First-principles data

According to PBE+U, GdRe4Si6 (space group I-42m) has a magnetization M of 0.0 Bohr magnetons per atom.